{"formula": "bare RuAl(110) surface", "case": "surface Al atom (bonded to 6 Ru and 4 Al, and to Cl of the adsorbate; 0.1 Å below the adsorbate-free surface's top heavy atom; one of 3 alike) beside reacted Si2Cl6 (split into Cl3Si2 (on Ru) and 3 × Cl (on Al and Ru)), coverage 1.00 per nm²", "xc": "r²SCAN+rVV10", "remark": "other products may be lower", "minimum bond distance r_min(Al–Ru) [Å]": 2.51, "maximum bond distance r_max(Al–Ru) [Å]": 2.69, "shortest Al–Al bond length [Å]": 2.88, "maximum bond distance r_max(Al–Al) [Å]": 3.00, "bond length between surface Al and adsorbate Cl [Å]": 2.33}
{"formula": "gallium monoarsenide (GaAs)", "sg": "#216", "case": "slip by 1/2[1-10] on (111), in the glide set", "xc": "LDA on r²SCAN geometries", "remark": "not checked against measurements", "unstable SFE with out-of-plane relaxation only [mJ/m²]": 3509}